C14 HfAl2, neutral interstitial boron atom, 36-atom supercell, Al-rich conditions | r²SCAN+rVV10 (remark: doubtful: it includes the strain energy of another functional's geometry) | ΔE_f 2.35 eV